Simulation summary

With DFT-PBE, we obtain for Co2Ni2PtSi3 in Pm a density of states within about 0.2 eV of the Fermi level of 0.681 states/eV per atom, a spin polarisation near the Fermi level of -17.05 % and a largest spin moment on one atom of 0.823 μB.

With PBE+D3(BJ), we obtain for CoAg2GeO4 in P-3m1, #164 ((10-10)-plane biaxial strain: +1%) a density of states within about 0.2 eV of the Fermi level of 0.312 states/eV per atom, an energy relative to the unstrained cell of 1.060 meV/atom and a mean in-plane stress, positive in tension of 1.540 GPa.

With DFT-PBEsol, we obtain for Ga3In2Ti3 in P-6m2, #187 a density of states within about 0.2 eV of the Fermi level of 0.726 states/eV per atom.

Calculations on Ge6O in P-31m, #162 with LDA (VWN) yield a density of states within about 0.2 eV of the Fermi level of 0.502 states/eV per atom.

With DFT-r2SCAN, we obtain for In3Sb in Pmm2, #25 (ε_biax = -3.6% in the (100) plane, all other strains zero) (remark: doubtful) a density of states within about 0.2 eV of the Fermi level of 0.415 states/eV per atom, a mean Fermi velocity of 8.217 10⁵ m/s and an energy relative to the unstrained cell of 19.07 meV/atom.

Calculations on Sn2N2S in Immm, #71 with WC (remark: doubtful) yield a density of states within about 0.2 eV of the Fermi level of 0.010 states/eV per atom.

With vdW-DF, we obtain for ReTiS2Se2 in P-6m2, #187 a density of states within about 0.2 eV of the Fermi level of 0.685 states/eV per atom, a spin polarisation near the Fermi level of 51.39 % and a largest spin moment on one atom of 0.377 μB.

With DFT-PBEsol, we obtain for CuIr2 in I4/mcm, #140 ((001)-plane biaxial strain: +2%) a density of states within about 0.2 eV of the Fermi level of 1.248 states/eV per atom, an energy relative to the unstrained cell of 11.10 meV/atom and a mean in-plane stress, positive in tension of 7.367 GPa.

Calculations on Hf2N (dihafnium nitride) in P42/mnm, #136 (under 16 GPa pressure) with DFT-PBEsol yield a density of states within about 0.2 eV of the Fermi level of 0.411 states/eV per atom.

Calculations on AlVO3 in R32, #155 ((0001)-plane biaxial strain: +0.5%) with DFT-PBEsol (remark: doubtful: the average over energy may be far from the value at the Fermi level itself, and can even change the other way) yield a density of states within about 0.2 eV of the Fermi level of 0.493 states/eV per atom.

Calculations on Sn4Cu3Au in C2/m, #12 ((001)-plane biaxial strain: -1.5%) with DFT-PBEsol yield a density of states within about 0.2 eV of the Fermi level of 0.310 states/eV per atom and an energy relative to the unstrained cell of 4.497 meV/atom.

With PW91, we obtain for Al3Rh in P4/mmm, #123 a density of states within about 0.2 eV of the Fermi level of 0.395 states/eV per atom.

With DFT (LDA), we obtain for Hf4AlGeC2 in P-6m2 a density of states within about 0.2 eV of the Fermi level of 0.356 states/eV per atom.

Calculations on C54 titanium disilicide in Fddd, #70 (under uniaxial strain of +2% in the [001] direction, other dimensions fixed) with DFT (LDA) yield a density of states within about 0.2 eV of the Fermi level of 0.379 states/eV per atom.

Calculations on ordered Ta0.8Nb0.2C in R-3m, #166 with optB88-vdW yield a density of states within about 0.2 eV of the Fermi level of 0.343 states/eV per atom.

Calculations on WTaSe4 in P-6m2, #187 with LDA+SOC yield a density of states within about 0.2 eV of the Fermi level of 0.413 states/eV per atom.